Simulation summary

Calculations on As1 Mg1 Na1 (P4/nmm) (ε = -1.5% along [100], all other strain components zero) with r²SCAN yield a mean nearest-neighbour distance of 2.759 Å, a d_min(Mg–first shell) of 2.661 Å and a d_max from Mg to its first coordination shell of 2.681 Å.